First-principles data

tetragonal ZnAuPt6 in P4/mmm by r²SCAN -> 450 nm reflectance 63 %, 550 nm reflectance 70 %, 633 nm reflectance 71 %, 650 nm reflectance 72 %
Y5Sb4Se in I4/mmm by r²SCAN+rVV10 -> 450 nm reflectance 37 %, 550 nm reflectance 37 %, 633 nm reflectance 38 %, 650 nm reflectance 37 %